When substitutional hydrogen on an oxygen site, H_O, in amorphous indium gallium zinc oxide (In:Ga:Zn = 1:2:1) (H sitting 1.57 Å from the Ga it is bonded to, first O neighbour of H at 2.29 Å, defect in the 0 charge state) is calculated with DFT-r2SCAN (remark: a learned potential made the glass), the Bader net charge on hydrogen is -0.44 e.
We ran DFT-r2SCAN on an H-occupied O vacancy in amorphous In-Ga oxide with In:Ga = 1:2 (defect charge 0, H lying 2.51 Å from the closest O and bound to Ga at 1.58 and 1.89 Å and to In at 2.42 Å) (remark: a learned potential made the glass) and found that its Bader net charge on hydrogen is -0.44 e.
When an O vacancy holding one H in amorphous InGaZnO4 (cooled at 3 K/ps) (charge 0, with H bonded to Ga at 1.68 Å, Ga at 1.93 Å, and 2.58 Å from the nearest O) is calculated with DFT-r2SCAN (remark: a learned potential made the glass), the Bader net charge on hydrogen is -0.42 e.
We ran DFT-r2SCAN on hydrogen interstitial migration in zirconium in P6₃/mmc (H in 3-fold Zr coordination at the rate-determining saddle point for three-dimensional diffusion) and found that its partial charge on hydrogen from Bader analysis is -0.84 e and its hydrogen atomic volume V from Bader partitioning is 6.7 Å³.
When H migration by the interstitial mechanism in Mo2C in Pbcn (at the highest saddle for diffusion along [001], H next to 3 Mo and 1 C) is calculated with DFT-r2SCAN, the partial charge on hydrogen from Bader analysis is -0.45 e and the hydrogen atomic volume V from Bader partitioning is 3.7 Å³.
When an O vacancy holding one H in amorphous In-W oxide (In:W = 14:1) (charge 0, with H bonded to W at 1.88 Å, In at 2.10 Å, and 2.28 Å from the nearest O) is calculated with DFT-r2SCAN (remark: a learned potential made the glass), the Bader net charge on hydrogen is -0.39 e.
We ran DFT-r2SCAN on amorphous indium zinc oxide (In:Zn = 1:5 in atomic ratio) with interstitial hydrogen (defect charge 0, H bridging two Zn at 1.67 and 1.72 Å, H to nearest O 2.33 Å) (remark: a learned potential made the glass) and found that its Bader net charge on hydrogen is -0.23 e.
We ran DFT-r2SCAN on interstitial H in amorphous In-Ga-Zn oxide (In:Ga:Zn = 3:1:2) (charge 0, with H bonded to Zn at 1.90 Å, In at 2.08 Å, In at 2.44 Å, and 2.27 Å from the nearest O) (remark: a learned potential made the glass) and found that its Bader net charge on hydrogen is -0.20 e.
When Hᵢ in Ta₂AlC in P6₃/mmc (another low-energy site, H coordinated by 3 Ta, 3 Al and 1 C, 2.09 Å from the nearest ideal Ta lattice site) is calculated with DFT-r2SCAN, the partial charge on hydrogen from Bader analysis is -0.70 e and the hydrogen atomic volume V from Bader partitioning is 5.4 Å³.
When an H-occupied O vacancy in amorphous Ga-Zn oxide with Ga:Zn = 1:5 (defect charge 0, H bridging two Zn at 1.65 and 1.79 Å, H to nearest O 2.67 Å) is calculated with DFT-r2SCAN (remark: a learned potential made the glass), the Bader net charge on hydrogen is -0.41 e.
When hydrogen interstitial migration in Ni₂Al₃ in P3̄m1 (at the top of the highest barrier on the 3D diffusion pathway, 2 Al and 2 Ni neighboring H) is calculated with DFT-r2SCAN, the partial charge on hydrogen from Bader analysis is -0.71 e and the hydrogen atomic volume V from Bader partitioning is 6.5 Å³.
We ran DFT-r2SCAN on substitutional hydrogen on an oxygen site, H_O, in amorphous indium gallium zinc oxide (In:Ga:Zn = 2:1:1) (charge 0, with H bonded to Ga at 1.78 Å, Zn at 1.80 Å, In at 2.23 Å, and 2.67 Å from the nearest O) (remark: a learned potential made the glass) and found that its Bader net charge on hydrogen is -0.46 e.
When an H-occupied O vacancy in amorphous In-Ga oxide with In:Ga = 1:1 (total charge 0, r(H–Ga) = 1.63 Å, r(H–In) = 1.99 Å, r(H···O) = 2.45 Å to the nearest O) is calculated with DFT-r2SCAN (remark: a learned potential made the glass), the Bader net charge on hydrogen is -0.47 e.
When an H-occupied O vacancy in amorphous In-Zn oxide with In:Zn = 5:1 (defect charge 0, H bridging two In at 1.89 and 1.92 Å, H to nearest O 2.37 Å) is calculated with DFT-r2SCAN (remark: a learned potential made the glass), the Bader net charge on hydrogen is -0.44 e.
We ran DFT-r2SCAN on an added hydrogen atom in amorphous Ti₄₂Si₈N₅₀ (in one cell, at the highest saddle of the easiest endless path, with nearby atoms N 1.51, Ti 1.88, Si 1.94 Å away) (remark: a learned potential made the glass) and found that its H net atomic charge (Bader partitioning) is -0.05 e, its approximate volume change per added H atom is 1.1 Å³ and its largest single-atom displacement in the host matrix (species: N) is 0.19 Å.
When substitutional hydrogen on an oxygen site, H_O, in amorphous indium gallium zinc oxide (In:Ga:Zn = 5:1:6) (total charge 0, r(H–Ga) = 1.62 Å, r(H–In) = 2.13 Å, r(H···O) = 2.74 Å to the nearest O) is calculated with DFT-r2SCAN (remark: a learned potential made the glass), the Bader net charge on hydrogen is -0.43 e.
We ran DFT-r2SCAN on amorphous indium gallium oxide (In:Ga = 1:5 in atomic ratio) with interstitial hydrogen (H sitting 2.18 Å from the Ga it is bonded to, first O neighbour of H at 2.31 Å, defect in the 0 charge state) (remark: a learned potential made the glass) and found that its Bader net charge on hydrogen is -0.02 e.
We ran DFT-r2SCAN on Hᵢ in diniobium nitride in P3̄1m (most favorable position, H surrounded by 6 Nb and 2 N atoms) and found that its partial charge on hydrogen from Bader analysis is -0.63 e and its hydrogen atomic volume V from Bader partitioning is 4.8 Å³.
When interstitial H at the intrinsic stacking fault on (111) in germanium in Fd3̄m (q = +1) is calculated with r2SCAN (VASP), the Bader charge on H at the most stable fault site is -0.4 e, the d_min(H–Ge) at the minimum-energy site in the fault is 1.662 Å, the Bader charge on H in the bulk-like region far from the fault is -0.4 e and the shortest H–Ge bond length far from the fault is 1.661 Å.
We ran DFT-r2SCAN on an O vacancy holding one H in amorphous In-Ga oxide (In:Ga = 3:1) (charge 0, with H bonded to Ga at 1.66 Å, In at 1.96 Å, and 2.71 Å from the nearest O) (remark: a learned potential made the glass) and found that its Bader net charge on hydrogen is -0.49 e.
When an H-occupied O vacancy in amorphous In-Si oxide with In:Si = 5:1 (defect charge 0, H bridging two In at 1.91 and 2.01 Å, H to nearest O 2.58 Å) is calculated with DFT-r2SCAN (remark: a learned potential made the glass), the Bader net charge on hydrogen is -0.44 e.
We ran DFT-r2SCAN on H trapped at a vacancy of Ta in ditantalum nitride in P3̄1m (hydrogen with 3 Ta and 1 N in its coordination shell) and found that its partial charge on hydrogen from Bader analysis is -0.50 e and its hydrogen atomic volume V from Bader partitioning is 5.7 Å³.
When interstitial H in amorphous In-Zn oxide (In:Zn = 1:2) (charge 0, with H bonded to Zn at 1.66 Å, In at 2.18 Å, and 2.35 Å from the nearest O) is calculated with DFT-r2SCAN (remark: a learned potential made the glass), the Bader net charge on hydrogen is -0.20 e.
We ran DFT-r2SCAN on substitutional hydrogen on an oxygen site, H_O, in amorphous indium gallium zinc oxide (In:Ga:Zn = 3:1:1) (defect charge 0, H bridging two In at 1.79 and 2.29 Å, H to nearest O 2.71 Å) (remark: a learned potential made the glass) and found that its Bader net charge on hydrogen is -0.45 e.
We ran DFT-r2SCAN on H trapped at a vacancy of Ti in TiN in Fm-3m (H next to 1 N) and found that its partial charge on hydrogen from Bader analysis is 0.49 e and its hydrogen atomic volume V from Bader partitioning is 2.2 Å³.
When H trapped at a vacancy in metallic rhodium in Fm3̄m (H at a site neighboring 3 Rh) is calculated with DFT-r2SCAN, the partial charge on hydrogen from Bader analysis is -0.09 e and the hydrogen atomic volume V from Bader partitioning is 3.8 Å³.
When interstitial H in Al3Sc in Pm-3m (most stable site, H next to 2 Al and 2 Sc) is calculated with DFT-r2SCAN, the partial charge on hydrogen from Bader analysis is -1.08 e and the hydrogen atomic volume V from Bader partitioning is 7.6 Å³.
When an H-occupied O vacancy in amorphous In-Zn oxide with In:Zn = 2:1 (defect charge 0, H bridging two In at 1.81 and 2.02 Å, H to nearest O 2.45 Å) is calculated with DFT-r2SCAN (remark: a learned potential made the glass), the Bader net charge on hydrogen is -0.38 e.